[HSE] MgLa2O4 (Cmce, orthorhombic), (110) facet, 5.0 Å thick layer: calculated direct band gap = 4.090 eV
[HSE] CaHOAt (C2/m, monoclinic), (010) facet, 10.4 Å thick layer: calculated direct band gap = 4.081 eV
[r²SCAN] CdZn3Te4 (R3m, rhombohedral), (11-20) facet, 4.4 Å thick layer: calculated direct band gap = 2.696 eV
[GGA-PBEsol] GaAl4AsSb4 (Imm2, orthorhombic), (100) facet, 8.6 Å thick layer: calculated direct band gap = 0.759 eV
[r²SCAN+rVV10+SOC] Zn3S2Te (P3m1): calculated direct band gap = 0.406 eV
[HSE] LiSn3BiTe5 (R3m, rhombohedral), (11-20) facet, 4.4 Å thick layer: calculated direct band gap = 1.601 eV
[r²SCAN+D3(BJ)-ATM] ZnO (zinc(II) oxide) (R3m, rhombohedral), (11-20) facet, 9.7 Å thick layer: calculated direct band gap = 1.636 eV; vs measured: bulk ZnO (wurtzite, P63mc): band gap 3.2 eV
[HISS] CuAlSeTe (Cc, monoclinic): calculated direct band gap = 2.680 eV, hole effective mass (harmonic mean over directions) = 0.380 m_0
[r²SCAN+D3(BJ)] InAlS3 (Cmc21, orthorhombic), two-dimensional (2D) nanosheet, 2-layer stack: calculated direct band gap = 2.750 eV
[HSEsol] Pb4SnTe5 (I4/mmm, tetragonal), (110) facet, 9.6 Å thick layer: calculated direct band gap = 1.060 eV; vs measured: Pb0.8Sn0.2Te (alloy, Fm-3m): band gap 0.21 eV (300 K, p-type, near-surface region, from extrapolation of capacitance curve, electrolyte capacitance-voltage)
[HSE] CdZn4SSe4 (I-4m2, tetragonal), (100) facet, 4.0 Å thick layer: calculated direct band gap = 3.044 eV
[GGA-PBEsol] AgAlS2 (Pna21), (010) surface, 15.7 Å film: calculated direct band gap = 2.029 eV; vs measured: bulk AgAlS2 (chalcopyrite, I-42d): band gap 3.13 eV
[HISS+SOC] In2GaAsSb2 (I-4m2, tetragonal): calculated direct band gap = 0.217 eV
[HSE] CsScS2 (P63/mmc, hexagonal), (11-20) facet, 7.7 Å thick layer: calculated direct band gap = 3.234 eV
[HISS] CdHgS2 (I-42d, tetragonal): calculated direct band gap = 1.639 eV
[HSE] KRhSe2 (P-3m1, trigonal), (10-10) facet, 16.5 Å thick layer: calculated direct band gap = 1.432 eV
[HISS] Sc2In3N5 (R3m), (11-20) surface, 3.5 Å film: calculated direct band gap = 2.645 eV
[HSE] CsSnSb (C2/m), (110) surface, 8.4 Å film: calculated direct band gap = 0.835 eV
[MVS] In3P2As (Cc), (010) surface, 6.3 Å film: calculated direct band gap = 1.404 eV
[HSEsol] Ca2CdAsSb (Cmc21): calculated direct band gap = 1.260 eV, hole effective mass (harmonic mean over directions) = 0.309 m_0
[HSEsol] Rb2NbO3F, (100) surface slab, ~10 Å thick, outermost Rb replaced by K: calculated direct band gap = 2.724 eV
[HISS] BaAg2GeS4 (I222, orthorhombic), (100) facet, 10.0 Å thick layer (remark: doubtful: a label or description may not fit the structure that was computed): calculated direct band gap = 2.594 eV
[GGA-PBEsol] CdZn3S3Se (Cm), (010) surface, 3.9 Å film: calculated direct band gap = 2.785 eV
[HSE] In2GaAlS6 (C2/c, monoclinic): calculated direct band gap = 2.313 eV